Computed values

| compound | space group | system | theory | remark | Fermi contact term of the ¹¹⁹Sn hyperfine interaction [MHz] | ¹¹⁹Sn dipolar hyperfine coupling T (A∥ = a_iso + 2T) [MHz] |
|---|---|---|---|---|---|---|
| rutile SnO2 | No. 136 | point defect Co_Sn, charge +1, spin 1, about C2v symmetry, nucleus: Sn with 6 O at 2.06 to 2.09 Å, 3.15 Å from the atom with the most spin, mean of 2 alike | r²SCAN on HSE06 geometries | the ground state is unsure; the isotropic part lacks core polarization | 61.7 | -0.20 |